Simulation summary

1. LaAlGe (space group P-6m2): DFT-r2SCAN average Bader charge of La 1.34 e, average Bader charge of Al 0.94 e, average Bader charge of Ge -2.28 e
2. ZnInAlTeSe3 (space group P1): r2SCAN+rVV10 average Bader charge of Zn 0.76 e, average Bader charge of In 1.05 e, average Bader charge of Al 2.16 e, average Bader charge of Te -0.81 e, average Bader charge of Se -1.05 e
3. Li3Ca2IrO6 (space group C2/m): DFT-r2SCAN average Bader charge of Li 0.90 e, average Bader charge of Ca 1.55 e, average Bader charge of Ir 1.90 e, average Bader charge of O -1.28 e
4. monoclinic NdNbO4: DFT-r2SCAN average Bader charge of Nd 2.30 e, average Bader charge of Nb 2.78 e, average Bader charge of O -1.27 e
5. LaZrIr (space group P4/nmm): DFT-r2SCAN average Bader charge of La 1.16 e, average Bader charge of Zr 1.42 e, average Bader charge of Ir -2.59 e
6. Zr3Sb (space group I-4): DFT-r2SCAN average Bader charge of Zr 0.65 e, average Bader charge of Sb -1.94 e
7. CsHgI2F (space group P21/m): r2SCAN+rVV10 average Bader charge of Cs 0.86 e, average Bader charge of Hg 0.70 e, average Bader charge of I -0.40 e, average Bader charge of F -0.75 e
8. Pd4AuGa (space group Cmmm): DFT-r2SCAN average Bader charge of Pd -0.12 e, average Bader charge of Au -0.26 e, average Bader charge of Ga 0.74 e
9. Na3Sc(BO3)2 (space group P21/c): DFT-r2SCAN average Bader charge of Na 0.88 e, average Bader charge of Sc 2.15 e, average Bader charge of B 2.40 e, average Bader charge of O -1.60 e
10. Rh4Pt3Zn (space group C2/m): DFT-r2SCAN average Bader charge of Rh 0.06 e, average Bader charge of Pt -0.28 e, average Bader charge of Zn 0.62 e
11. Hf2ZrSn (space group P4/mmm): DFT-r2SCAN average Bader charge of Hf 0.47 e, average Bader charge of Zr 0.65 e, average Bader charge of Sn -1.59 e
12. RbSbBrF3 (space group P-1): DFT-r2SCAN average Bader charge of Rb 0.91 e, average Bader charge of Sb 2.06 e, average Bader charge of Br -0.68 e, average Bader charge of F -0.77 e
13. La6As2SeS3 (space group C2/m): r2SCAN+rVV10 average Bader charge of La 1.61 e, average Bader charge of As -1.78 e, average Bader charge of Se -1.46 e, average Bader charge of S -1.54 e
14. MnFeGe (space group Pnma): DFT-r2SCAN average Bader charge of Mn 0.61 e, average Bader charge of Fe 0.06 e, average Bader charge of Ge -0.66 e
15. SrIn6Sn2 (space group P4/mmm): DFT-r2SCAN average Bader charge of Sr 1.39 e, average Bader charge of In 0.03 e, average Bader charge of Sn -0.78 e
16. LaGa2 (space group P6/mmm): DFT-r2SCAN average Bader charge of La 1.47 e, average Bader charge of Ga -0.73 e
17. C12H15ClN4O7 (space group P-1): r2SCAN+rVV10 average Bader charge of C 0.62 e, average Bader charge of H 0.44 e, average Bader charge of O -1.23 e, average Bader charge of N -1.32 e, average Bader charge of Cl -0.21 e
18. Ca3Cu (space group P4/mmm): DFT-r2SCAN average Bader charge of Ca 0.65 e, average Bader charge of Cu -1.95 e
19. SrCa(CO3)2 (space group C2/c): DFT-r2SCAN average Bader charge of Sr 1.70 e, average Bader charge of Ca 1.67 e, average Bader charge of C 2.36 e, average Bader charge of O -1.35 e
20. Hf4NbIr3 (space group I4/mmm): DFT-r2SCAN average Bader charge of Hf 1.52 e, average Bader charge of Nb -0.28 e, average Bader charge of Ir -1.93 e
21. C16H16N4O4 (space group P-1): r2SCAN+rVV10 average Bader charge of C 0.36 e, average Bader charge of H 0.30 e, average Bader charge of O -1.28 e, average Bader charge of N -1.35 e
22. Ca2WMoO6 (space group P21/c): r2SCAN+U average Bader charge of Ca 1.60 e, average Bader charge of W 2.84 e, average Bader charge of Mo 1.98 e, average Bader charge of O -1.34 e
23. ZnVO3F (space group P21/m): DFT-r2SCAN average Bader charge of Zn 1.47 e, average Bader charge of V 2.35 e, average Bader charge of O -1.02 e, average Bader charge of F -0.76 e
24. K3AgMn2Br9 (space group P-3m1): r2SCAN+U+rVV10 average Bader charge of K 0.89 e, average Bader charge of Ag 0.63 e, average Bader charge of Mn 1.38 e, average Bader charge of Br -0.67 e